DFT results

Crystal	System	Method	Remark	Formation energy of the O-deficient interface from the stoichiometric one, referenced to O2 at 0 K without correction [eV per O removed]
short-circuited TiN(111)/HfO2(001)/TiN(111) capacitor with a polar Pca2_1 film and Ti-terminated electrodes	8 cation planes thick, rock-salt TiN strained to fit the film, abrupt single-domain model, polarization counted from cubic fluorite, with 1 O removed for each outermost cation at its top interface, polarized away from the top interface	spin-polarized r2SCAN+rVV10 on geometries relaxed without spin	not checked against measurements; an energy is sensitive to spin; includes any change in the interface's reconstruction	5.72